{"formula": "a-InGaZnO4 obtained at a quenching rate of 270 K ps⁻¹", "case": "O atom (bonded to 1 Ga and 3 Zn at 1.83 to 2.24 Å), undefected host, quenched structure no. 3", "xc": "HSE06 on r2SCAN geometries", "remark": "such values missed their lab check; a learned potential made the glass", "oxygen-17 quadrupolar coupling C_Q [MHz]": -3.19}